DFT results

compound; case; functional; remark; ¹³⁹La Fermi contact hyperfine coupling [MHz]; lanthanum-139 axial hyperfine parameter b (with A∥ = a + 2b) [MHz]
hexagonal La2O3; H in an interstitial position, charge 0, spin 1/2, about D3d symmetry, nucleus: La with 7 O at 2.37 to 2.74 Å and 1 H at 2.74 Å, 2.74 Å from the atom with the most spin, mean of 6 alike; PBEsol on HSE06 geometries; "this charge is never the stable one; the isotropic part lacks core polarization"; -13.3; 0.24